Ca6Sn2NF in I4/mmm, substitutional As on the Sn site, 1 in 6 / PET-OMat-S (machine-learned potential) / substitution energy: -0.1 eV
HfCu4Al in F-43m, substitutional Ni on the Cu site, 1 in 16 / SCAN (remark: doubtful: it includes the strain energy of another functional's geometry) / substitution energy: -0.7 eV
Ge5Si in P31m, substitutional Ga on the Si site, 1 in 6 / HSE06 (remark: doubtful: it includes the strain energy of another functional's geometry) / substitution energy: 0.3 eV
La3Se2S in P-3m1, substitutional O on the S site, 1 in 4 / r2SCAN / substitution energy: -0.4 eV
monoclinic Cu2SiS3, substitutional Fe on the Si site, 1 in 6 / PET-OMat-S (machine-learned potential) / substitution energy: 0.6 eV
GeSb2Te4 in R3m, substitutional Cl on the Te site (next to 6 Sb), 1 in 28 / HSE06 (remark: doubtful: it includes the strain energy of another functional's geometry) / substitution energy: -0.1 eV
FeSi2 in P4/mmm, Ru substituting for Si, 1 in 16 / rMS-RPBEl / substitution energy: 1.1 eV
ZrNi2Si2 in I4/mmm, Ir substituting for Si, 1 in 10 / SevenNet-0 (machine-learned potential) / substitution energy: 0.9 eV
Cu3PSe4 in Pmn21, substitutional I on the Se site (site 3 of 3), 1 in 16 / r²SCAN+D4 / substitution energy: 0.8 eV
Bi2Pt2O7 pyrochlore, substitutional As on the Bi site, 1 in 8 / r²SCAN+rVV10 / substitution energy: 0.7 eV
Ag3Sn in Pm-3m, substitutional Li on the Ag site, 1 in 24 / HSE06 / substitution energy: -0.7 eV
TaSi2 in P3212, substitutional Co on the Si site, 1 in 18 / r2SCAN / substitution energy: 1.2 eV
CaSc2In3 in P4/mmm, La substituting for Ca, 1 in 4 / BEEF-vdW (remark: doubtful: it includes the strain energy of another functional's geometry) / substitution energy: -0.2 eV
alpha-Co in P63/mmc, As substitutional, 1 in 36 / PBEsol / substitution energy: -0.3 eV
FeCoPd2P2 in P-4m2, Ag substituting for Pd, 1 in 8 / r2SCAN / substitution energy: 1.0 eV
RhCu3Al6 in P3m1, substitutional Sn on the Al site (site 1 of 6), 1 in 18 / LDA (remark: doubtful: it includes the strain energy of another functional's geometry) / substitution energy: 0.8 eV
MgCu2SiS4 in Pmn21, substitutional Cd on the Cu site, 1 in 8 / LDA (remark: doubtful: it includes the strain energy of another functional's geometry) / substitution energy: 1.8 eV
CdHgZn2Se4 in Pmm2, In substituting for Hg, 1 in 4 / optPBE-vdW (remark: doubtful: it includes the strain energy of another functional's geometry) / substitution energy: -0.3 eV
SnGe2Si3N8 in Imm2, substitutional P on the N site (next to 2 Ge and 2 Si), 1 in 16 / MS2 (remark: doubtful: it includes the strain energy of another functional's geometry) / substitution energy: 3.4 eV
zinc-blende ZnS in F-43m, Te substituting for S, 1 in 16 / LDA (remark: doubtful: it includes the strain energy of another functional's geometry) / substitution energy: 1.6 eV
Mg9In2Sn in P4/mmm, substitutional Cd on the Mg site (site 1 of 4), 1 in 36 / PET-OMat-S (machine-learned potential) / substitution energy: 0.0 eV
laurionite-type BaHOI, substitutional Y on the Ba site, 1 in 8 / r2SCAN / substitution energy: 1.8 eV
2H delafossite AgAlO2, substitutional Au on the Ag site, 1 in 8 / r²SCAN+rVV10 / substitution energy: 0.2 eV
Y4AgIn in P4/mmm, substitutional Pt on the Ag site, 1 in 4 / r2SCAN / substitution energy: -2.0 eV